CsRbTe in P4/nmm; TASK; mean electron effective mass: 0.39 m_e
Ga₂Al₂Te₃S₃ in Cm; r²SCAN+rVV10 (remark: without LO-TO splitting); highest zone-center phonon frequency: 382 cm-1
BaPbTi₂O₆ in Pmm2; HSE06 hybrid DFT; calculated band gap: 3.47 eV
Sr₃TiSn₂O₉ in P3̄m1; DFT (PBEsol); highest zone-centre vibration of the computed cell: 815.8 cm⁻¹
Sc2TeSe in R-3m; DFT (PBEsol); bulk modulus: 79 GPa
B₂Al₅As₄Sb₃ in R3m; r2SCAN meta-GGA; volume: 22.7 Å³/atom
Sn3SiGe in R3m; PET-OMAD-S (machine-learned potential); formation energy: 0.08 eV/atom
Ga5AlP2As4 in R3, +3.6% uniaxial strain along [1-100], other dimensions held; HSE06 hybrid DFT; lowest optical phonon at the zone centre (negative if imaginary): 69.41 cm⁻¹
RuSF in P3m1; rVV10 (remark: without LO-TO splitting); highest zone-center phonon frequency: 386 cm-1
1T-VSe₂ in P3̄m1; HSE06+D3(BJ); volume: 19.0 Å³/atom
Sr₂RuGaN in P4/mmm; SevenNet-l3i5 (machine-learned potential); elastic constant C44: 19.58 GPa; Poisson's ratio (Hill average): 0.312; longitudinal speed of sound in a polycrystal: 3.826 km/s; transverse speed of sound in a polycrystal: 1.999 km/s; elastic Debye temperature: 233.9 K
Ag₂SiSe₂Te in Cmc2₁; DFT (PBEsol) (remark: without LO-TO splitting); highest zone-center phonon frequency: 424 cm-1
Zr₃Pd₄As₄ in I4̄2m; HSE06 hybrid DFT; volume: 20.1 Å³/atom
Sn₃Pt₂S₈Se₂ in P3m1, -1% [112̄0] uniaxial strain; DD-r²SCANH; calculated band gap: 1.22 eV
titanite-type CaGe₂O₅ in C2/c; r2SCAN meta-GGA; lowest optical phonon at the zone centre (negative if imaginary): 82.07 cm⁻¹; mean electronic relative permittivity: 3.536; long-wavelength refractive index (mean over directions): 1.880
MnFe₂ in Cmcm, +2.4% (100) biaxial strain, out-of-plane dimension fixed; MEAM (force field); lowest optical phonon at the zone centre (negative if imaginary): 79.03 cm⁻¹
K₂LiAgThO₄ in Cm; DFT (PBEsol); lowest optical phonon at the zone centre (negative if imaginary): 68.58 cm⁻¹; mean electronic relative permittivity: 3.979; long-wavelength refractive index (mean over directions): 1.995
Cu₂YGaSe₄ in I4̄2m; MACE-MPA-0+D3(BJ) (machine-learned potential); volume: 23.5 Å³/atom
orthorhombic CrB; PBEsol+DMFT; largest lasting moment of a d shell in the paramagnet: 0.222 μB; largest instantaneous moment of a d shell: 1.872 μB; mass enhancement of the quasiparticles: 1.255
Ta₂Se in P4/nmm; HSE06+D3(BJ) (remark: without LO-TO splitting); highest zone-center phonon frequency: 234 cm-1
KSrHgBi in F4̄3m; r2SCAN meta-GGA (remark: without LO-TO splitting); highest zone-center phonon frequency: 130 cm-1
MnSTe in F4̄3m; HSE06 hybrid DFT; calculated smallest direct gap: 0.452 eV
Nb₂CoIr₃ in R3̄m; MS-PBEl (remark: doubtful); formation energy: -0.32 eV/atom
Ba2Pt2SnSbGe4 in Amm2; HSE06 hybrid DFT; highest zone-centre vibration of the computed cell: 220.0 cm⁻¹; energy of mixing from BaPtSnGe2 and BaPtSbGe2 in the I4mm structure: 2.533 meV/atom